First-principles data

Mg₃Mn₅O₄(BO₃)₄ in P1; r2SCAN+U; elastic constant (C11) 182 GPa; elastic constant (C12) 75.8 GPa; elastic constant (C13) 74.1 GPa; elastic constant (C22) 313 GPa; elastic constant (C23) 97.9 GPa; elastic constant (C33) 274 GPa
Ge3(PO4)F3 in P1; DFT-r2SCAN; elastic constant (C24) -5.3 GPa; elastic constant (C25) 0.9 GPa; elastic constant (C26) -2.0 GPa; elastic constant (C34) -5.3 GPa; elastic constant (C35) 0.6 GPa; elastic constant (C36) 2.4 GPa
NiMn(PO₄)₂ in P2₁/m; r2SCAN+U; elastic constant (C11) 171 GPa; elastic constant (C12) 24.0 GPa; elastic constant (C13) 58.5 GPa; elastic constant (C22) 175 GPa; elastic constant (C23) 27.8 GPa; elastic constant (C33) 191 GPa
Na₂ZnGe₂S₆ in Cc; DFT-r2SCAN; elastic constant (C44) 19.1 GPa; elastic constant (C55) 9.2 GPa; elastic constant (C66) 17.5 GPa; elastic constant (C15) 4.8 GPa; elastic constant (C25) 6.7 GPa; elastic constant (C35) 4.1 GPa
ZnGaF₆ in R-3; DFT-r2SCAN; elastic constant (C11) 73.2 GPa; elastic constant (C12) -3.9 GPa; elastic constant (C13) 35.4 GPa; elastic constant (C33) 109 GPa; elastic constant (C44) 54.6 GPa; elastic constant (C14) -23.3 GPa
Y₃CoAg in P-1; DFT-r2SCAN; elastic constant (C45) -3.9 GPa; elastic constant (C46) -1.3 GPa; elastic constant (C56) 0.4 GPa
Sr₁₁Ru₁₀O₃₃ in P-1; DFT-r2SCAN; elastic constant (C11) 279 GPa; elastic constant (C12) 94.0 GPa; elastic constant (C13) 114 GPa; elastic constant (C22) 295 GPa; elastic constant (C23) 94.9 GPa; elastic constant (C33) 269 GPa
Li₆NBr₃ in P2₁/c; DFT-r2SCAN; elastic constant (C46) 1.2 GPa
Hf₂TiNi₄As₄ in Pm; DFT-r2SCAN; elastic constant (C44) 85.6 GPa; elastic constant (C55) 67.6 GPa; elastic constant (C66) 77.8 GPa; elastic constant (C15) 6.2 GPa; elastic constant (C25) 2.5 GPa; elastic constant (C35) 8.6 GPa
Ba₄PN in P2/m; r2SCAN+rVV10; elastic constant (C11) 41.4 GPa; elastic constant (C12) 13.2 GPa; elastic constant (C13) 4.2 GPa; elastic constant (C22) 36.2 GPa; elastic constant (C23) 4.7 GPa; elastic constant (C33) 29.9 GPa
Ca₂TaVO₆ in P-1; r2SCAN+U; elastic constant (C45) -4.6 GPa; elastic constant (C46) 1.6 GPa; elastic constant (C56) 3.6 GPa
FeC₄O₄·2H₂O in R-3; r2SCAN+U+rVV10; elastic constant (C11) 47.5 GPa; elastic constant (C12) 26.3 GPa; elastic constant (C13) 38.2 GPa; elastic constant (C33) 54.4 GPa; elastic constant (C44) 21.9 GPa; elastic constant (C14) 7.4 GPa
LaYCo₂Ge₂C in Cm; DFT-r2SCAN; elastic constant (C44) 84.4 GPa; elastic constant (C55) 46.4 GPa; elastic constant (C66) 55.6 GPa; elastic constant (C15) 1.9 GPa; elastic constant (C25) 7.0 GPa; elastic constant (C35) -31.0 GPa
CuZn₂(PO₄)₂ in P-1; DFT-r2SCAN; elastic constant (C24) 10.5 GPa; elastic constant (C25) 10.6 GPa; elastic constant (C26) -11.9 GPa; elastic constant (C34) 12.4 GPa; elastic constant (C35) 12.4 GPa; elastic constant (C36) -8.3 GPa
monoclinic silicon diphosphate; DFT-r2SCAN; elastic constant (C44) 97.0 GPa; elastic constant (C55) 75.3 GPa; elastic constant (C66) 84.5 GPa; elastic constant (C15) -0.1 GPa; elastic constant (C25) 13.5 GPa; elastic constant (C35) -18.0 GPa
Ca4Zn3FeSi8O24 in P1; r2SCAN+U; elastic constant (C11) 231 GPa; elastic constant (C12) 76.2 GPa; elastic constant (C13) 72.5 GPa; elastic constant (C22) 190 GPa; elastic constant (C23) 104 GPa; elastic constant (C33) 181 GPa
YIrGa₂ in Cmcm; DFT-r2SCAN; elastic constant (C44) 56.6 GPa; elastic constant (C55) 79.5 GPa; elastic constant (C66) 15.0 GPa
NbAsO4 in P-1; DFT-r2SCAN; elastic constant (C44) 27.8 GPa; elastic constant (C55) 36.2 GPa; elastic constant (C66) 54.2 GPa; elastic constant (C14) 7.0 GPa; elastic constant (C15) 8.1 GPa; elastic constant (C16) 3.8 GPa
Gd₂TiO₅ in P2₁/c; DFT-r2SCAN; elastic constant (C44) 54.9 GPa; elastic constant (C55) 14.8 GPa; elastic constant (C66) 65.2 GPa; elastic constant (C15) 23.2 GPa; elastic constant (C25) 1.7 GPa; elastic constant (C35) -11.8 GPa
AgCu₄(AsO₄)₃ in C2/c; DFT-r2SCAN; elastic constant (C11) 155 GPa; elastic constant (C12) 84.0 GPa; elastic constant (C13) 63.3 GPa; elastic constant (C22) 264 GPa; elastic constant (C23) 71.0 GPa; elastic constant (C33) 104 GPa
Y3Rh4P4 in Immm; DFT-r2SCAN; elastic constant (C44) 75.3 GPa; elastic constant (C55) 86.0 GPa; elastic constant (C66) 73.2 GPa
Au₂InSn in Pmmn; DFT-r2SCAN; elastic constant (C44) 36.5 GPa; elastic constant (C55) 10.2 GPa; elastic constant (C66) 38.4 GPa
MnPt5Cu4 in Pmma; DFT-r2SCAN (remark: elastically unstable); elastic constant (C44) 95.7 GPa; elastic constant (C55) -20.2 GPa; elastic constant (C66) 88.3 GPa
La₁₀Ge₃Sb₃ in P-62m; DFT-r2SCAN; elastic constant (C11) 98.6 GPa; elastic constant (C12) 39.9 GPa; elastic constant (C13) 29.1 GPa; elastic constant (C33) 77.7 GPa; elastic constant (C44) 26.6 GPa